Relaxed structures from a DFT study of the gas-phase reaction MoH2Cp2 + Si(OCH3)(OSiH3)3 → MoH(OSi(OSiH3)3)Cp2 + CH4; second reactant: a molecular model of a methoxy group, surface modeled: silica

They can include metastable forms and fragments. Learned potentials proposed many of the starting structures.

The reactants' complex (11 C, 24 H, 1 Mo, 4 O and 4 Si atoms, singlet), relaxed in ωB97X-D3(BJ):
44
pbc="F F F"
Mo 1.441 -0.326 -1.357
C 1.611 -2.471 -0.49
H 1.861 -2.688 0.546
C 2.546 -2.301 -1.548
H 3.626 -2.404 -1.47
C 1.789 -2.033 -2.738
H 2.203 -1.899 -3.735
C 0.394 -2.025 -2.404
H -0.443 -1.893 -3.086
C 0.3 -2.298 -1.006
H -0.622 -2.349 -0.429
C 0.932 1.931 -1.412
H 0.054 2.352 -0.927
C 0.99 1.412 -2.737
H 0.177 1.415 -3.459
C 2.33 0.947 -2.95
H 2.715 0.527 -3.877
C 3.09 1.169 -1.754
H 4.149 0.968 -1.605
C 2.212 1.784 -0.814
H 2.479 2.089 0.195
H 0.001 -0.034 -0.572
H 1.858 -0.261 0.263
C -0.495 -1.361 2.42
H -0.564 -2.46 2.44
H 0.481 -1.068 2.003
H -0.574 -0.994 3.459
O -1.549 -0.863 1.61
Si -1.861 0.734 1.484
O -0.534 1.644 1.643
Si 0.59 2.173 2.703
H -0.007 2.341 4.053
H 1.11 3.476 2.219
H 1.712 1.205 2.788
O -2.886 1.165 2.674
Si -4.016 0.326 3.52
H -4.8 1.293 4.325
H -3.356 -0.649 4.429
H -4.921 -0.409 2.599
O -2.558 1.008 0.058
Si -2.79 0.345 -1.424
H -2.454 -1.097 -1.44
H -1.993 1.074 -2.438
H -4.229 0.501 -1.758

The reactants' complex (11 C, 24 H, 1 Mo, 4 O and 4 Si atoms, singlet), relaxed in ωB97X-D3(BJ):
44
pbc="F F F"
Mo 1.852 -0.718 -0.273
C 0.373 -2.486 -0.251
H -0.707 -2.348 -0.267
C 1.177 -2.592 0.914
H 0.816 -2.561 1.94
C 2.537 -2.731 0.52
H 3.386 -2.864 1.188
C 2.561 -2.725 -0.914
H 3.446 -2.858 -1.533
C 1.22 -2.567 -1.397
H 0.892 -2.565 -2.434
C 3.639 0.082 -1.329
H 4.371 -0.567 -1.806
C 3.698 0.554 0.025
H 4.473 0.344 0.758
C 2.581 1.421 0.209
H 2.336 1.95 1.127
C 1.842 1.479 -1.002
H 0.928 2.048 -1.158
C 2.485 0.648 -1.964
H 2.175 0.511 -2.997
H 0.288 -0.173 -0.457
H 1.383 -0.281 1.273
C -1.897 -0.712 1.968
H -2.148 -1.77 2.137
H -0.813 -0.571 2.105
H -2.441 -0.106 2.714
O -2.275 -0.37 0.643
Si -2.199 1.164 0.09
O -1.009 2.016 0.777
Si -0.514 2.731 2.159
H 0.205 1.755 3.015
H -1.676 3.271 2.91
H 0.41 3.838 1.804
O -3.598 1.921 0.441
Si -5.135 1.376 0.63
H -6.036 2.552 0.69
H -5.252 0.602 1.894
H -5.525 0.504 -0.508
O -2.005 1.12 -1.509
Si -1.549 0.133 -2.736
H -0.233 0.556 -3.268
H -2.56 0.275 -3.816
H -1.505 -1.286 -2.313

An intermediate (11 C, 24 H, 1 Mo, 4 O and 4 Si atoms, singlet), relaxed in ωB97X-D3(BJ):
44
pbc="F F F"
Mo 1.441 -0.165 -1.086
C 1.202 -2.36 -0.495
H 0.929 -2.583 0.538
C 2.505 -2.152 -1.06
H 3.461 -2.343 -0.576
C 2.295 -1.736 -2.411
H 3.075 -1.529 -3.141
C 0.88 -1.681 -2.658
H 0.4 -1.409 -3.596
C 0.213 -2.095 -1.471
H -0.86 -2.147 -1.291
C 2.495 1.199 -2.49
H 3.162 0.842 -3.272
C 2.886 1.585 -1.17
H 3.895 1.594 -0.761
C 1.7 2.057 -0.524
H 1.623 2.386 0.511
C 0.604 1.978 -1.412
H -0.423 2.253 -1.18
C 1.083 1.423 -2.635
H 0.483 1.252 -3.526
H -0.164 -0.024 -0.811
H 0.974 -0.26 0.86
C 1.877 -0.135 1.543
H 2.868 0.106 1.148
H 1.527 0.658 2.216
H 1.889 -1.09 2.078
O -0.746 -1.498 1.483
Si -1.889 -0.487 1.221
O -3.057 -0.452 2.4
Si -3.023 -1.43 3.718
H -3.087 -2.868 3.353
H -4.227 -1.102 4.532
H -1.822 -1.189 4.56
O -2.692 -0.681 -0.227
Si -3.383 0.435 -1.186
H -4.338 -0.244 -2.102
H -2.361 1.109 -2.045
H -4.104 1.49 -0.427
O -1.421 1.129 1.121
Si -1.479 2.254 2.299
H -1.073 1.704 3.62
H -2.818 2.884 2.42
H -0.499 3.321 1.931
